[r2SCAN+rVV10] orthorhombic Br5CaInTl2 (Cmc2_1): average net Bader charge per Tl atom = 0.69 e, average net Bader charge per Ca atom = 1.55 e, average net Bader charge per In atom = 0.71 e, average net Bader charge per Br atom = -0.73 e